Simulation summary

Task: estimate the LAK on r²SCAN geometries result for a Ga atom (bonded to 4 O; to 5 O without the defect; 2.10 Å from the defect) at an O vacancy (charge +2; the missing O was bonded to 1 In and 2 Ga; nearest metals Ga at 2.1 Å, In at 2.2 Å, Ga at 2.4 Å, Zn at 3.0 Å and Ga at 3.0 Å) in a-InGaZnO4 model prepared by cooling at 270 K/ps (remark: such values missed their lab check; a learned potential made the glass; includes a lasting rearrangement of the glass).
Answer: quadrupole coupling C_Q of ⁷¹Ga -17.1 MHz

Q: What does RPBE//r²SCAN+rVV10 give for a slab of Si0.5Ge0.5(100)-(2×1) with each dimer atom's dangling bond saturated by one Cl and a further 13.1 O atoms adsorbed per nm² (lateral cell area of 1.23 nm²) (remark: a rebuilt layer, which a real surface needn't reach; one random arrangement of the alloy; r2SCAN+rVV10 missed its lab check on level shifts)?
A: The shift of the vacuum level from the unmodified surface (against the potential deep in the slab) is -0.66 eV.

Task: estimate the LAK on r²SCAN geometries result for a Zn atom (bonded to 4 O; 3.84 Å from the defect) at an O vacancy holding two H (charge +2; as one H on metal and a hydroxyl; the missing O was bonded to 2 In and 1 Zn; nearest metals Zn at 1.9 Å, In at 2.0 Å, In at 2.3 Å, In at 3.2 Å and In at 3.4 Å) in amorphous In-Zn oxide (In:Zn = 1:1) (remark: such values missed their lab check; a learned potential made the glass).
Answer: quadrupole coupling C_Q of ⁶⁷Zn 24.8 MHz

Q: What does r²SCAN give for a freestanding 0.24 nm (111) film of Al3Sc in #221 (1-atomic-layer slab) (remark: this method missed its lab check on elements' work functions)?
A: The work function is 4.27 eV.

Q: What does HSE give for interstitial N next to interstitial O in 4H-SiC in P63mc (4H polytype, charge +2, spin 1/2, about Cs symmetry, nucleus: C with 4 Si at 1.77 to 1.91 Å, 2.78 Å from the atom with the most spin, mean of 2 alike)?
A: The principal ¹³C hyperfine value (smallest in size) is 13.7 MHz, the principal ¹³C hyperfine value (middle in size) is 14.0 MHz, the principal ¹³C hyperfine value (largest in size) is 22.7 MHz and the core-polarization part of the isotropic ¹³C hyperfine coupling is -2.73 MHz.

Q: What does r²SCAN on r²SCAN+rVV10 geometries give for a surface O atom (bonded to Si, and to Hf of the adsorbate; 0.3 Å below the adsorbate-free surface's top heavy atom; one of 2 alike) beside reacted Hf(OMe)4 (split into C3H9HfO3 (on O and Si) and CH3O (on Si)) on dried non-crystalline SiO2 with strained, surface-exposed Si and free OH at an areal density of 1.4 nm⁻² (adsorbate coverage of 0.69 per nm²) (remark: one small patch, and a learned potential made the glass; the surface is metastable, as it has a lower form; other products may be lower)?
A: The Bader charge of O (ground state) is -1.51 e, the Bader charge of O (with the core hole, counting its charge) is -0.84 e and the range of the initial-state O 1s shifts over the like atoms (highest less lowest) is 0.13 eV.

Q: What does ωB97X-D3(BJ) give for the reactant-side complex on the gas-phase abstraction pathway from NbF5 + H to NbF4 + HF (total electron spin 1/2)?
A: The Nb-F distance (bond that the reaction breaks) is 1.83 Å, the Nb-F Mayer bond order (bond that the reaction breaks) is 0.97, the H-F distance (bond that the reaction forms) is 3.30 Å and the H-F Mayer bond order (bond that the reaction forms) is 0.00.

Task: estimate the r²SCAN with a full core hole result for an O atom (neighbours In at 2.00 Å (which has 5 O), In at 2.06 Å (6 O), In at 2.19 Å (5 O)) in amorphous indium gallium zinc oxide with an atomic ratio of In:Ga:Zn = 4:1:1 (undefected host, quenched structure no. 3, broadening width 1 eV, energies corrected to reproduce the experimental peak in ZnO) (remark: such values missed their lab check; a learned potential made the glass).
Answer: onset of the O K-edge absorption (where the cross-section reaches 0.25 Mb) 531.09 eV, centroid of the O K-edge absorption (over 528 to 548 eV) 538.53 eV, peak energy of the O K-edge absorption (1st of 5 peaks) 532.6 eV, peak energy of the O K-edge absorption (2nd of 5 peaks) 536.2 eV, peak energy of the O K-edge absorption (3rd of 5 peaks) 539.3 eV and peak energy of the O K-edge absorption (4th of 5 peaks) 542.6 eV

Q: What does r²SCAN-D4//ωB97X-D3(BJ) give for gaseous Mo(cod)(CO) (name: carbonyl(1,5-cyclooctadiene)molybdenum)?
A: The electronic energy of the triplet relative to the singlet is 0.15 eV.

Task: estimate the r²SCAN result for C at the hcp Ru Σ13 (31-40)[0001] symmetric tilt boundary (one solute per 0.83 nm² of boundary area) (remark: only its sign was checked against measurements; the host has moments that may be an artifact).
Answer: Rice-Wang change in the work of separation per solute atom (negative if embrittling) (solute at its most stable site on either fracture surface) -0.40 eV and change in the work of separation per area (solute at its most stable site on either fracture surface) -0.08 J/m²

Q: What does HSE06-D3(BJ)//r²SCAN+rVV10 give for the reaction N-H* + Hf(NMe2)4 → N-Hf(NMe2)3* + HNMe2 (Hf(NMe2)4 = tetrakis(dimethylamido)hafnium) at a full inhibitor layer of benzotriazole (bound by benzotriazole + NH2* → C6H4N3* + NH3; 3.4 per nm²) on amorphous Si3N4 film surface with NH2 and NH site densities of 4.3 and 4.3 nm⁻², respectively (lateral cell area: 1.16 nm²) (remark: not checked against measurements; from a constrained structure, not a true saddle; its edge-sharing tetrahedra may be unusually reactive; one patch of a glass that a learned potential made; the slab has a lower form)?
A: The transition-state energy (relative to the separated reactants) is 3.63 eV, the activation barrier (from the adsorbed state) is 4.39 eV and the shift of the transition-state energy by the inhibitor (inhibited less uninhibited surface, each at its best site) is 4.56 eV.

Q: What does CCSD(T)//ωB97X-D3(BJ) give for the gas-phase dissociative electron attachment e⁻ + TeI4 → TeI3⁻ + I (remark: not checked against measurements)?
A: The thermochemical threshold energy at 0 K is -2.77 eV.

Task: estimate the r²SCAN+rVV10//rev-vdW-DF2 result for the reaction WCl6* + Si* → WCl5* + SiCl* on the W(110) surface (remark: this method puts whole depositions too far uphill).
Answer: reaction energy (each species adsorbed separately) -3.35 eV

Q: What does optB88-vdW on rev-vdW-DF2 geometries give for an ordered monolayer of the alkyne C20H38 (R-C≡CH → RCC* + ½ H2, R = octadecyl) on bare Mo(110) substrate (packing density 4.77 molecules/nm², 1 per supercell) (remark: not checked against measurements)?
A: The reaction energy per molecule (from the uncoated surface and the gas, negative if favourable) is -5.28 eV.

Task: estimate the HSE06 (relaxed in HSE06) result for interstitial O in amorphous In-Ga-Zn oxide (In:Ga:Zn = 3:1:1) (at a site where it rests at charge 0 as a peroxide ion, with O bonded to Zn at 2.01 Å, Zn at 2.01 Å, Zn at 2.09 Å, and O bonded to Zn at 1.95 Å, In at 2.42 Å, Zn at 2.46 Å) (remark: a learned potential made the glass; not checked against measurements, and a related check on crystals missed; one site in one model).
Answer: effective correlation energy U -0.80 eV

Task: estimate the harmonic transition-state theory on r²SCAN+rVV10//rev-vdW-DF2 result for the reaction CH2CHCCH* + O* → CHCHCCH* + OH* on Rh(211) (remark: the same calculation in rev-vdW-DF2 missed its lab check on barriers; the slab's lower magnetic state isn't used).
Answer: log10 of the forward rate constant in s⁻¹ (200 °C, per site at unit coverages) 0.7, log10 of the forward rate constant in s⁻¹ (300 °C, per site at unit coverages) 2.9, log10 of the forward rate constant in s⁻¹ (400 °C, per site at unit coverages) 4.4 and log10 of the backward rate constant in s⁻¹ (300 °C, per site at unit coverages) 0.0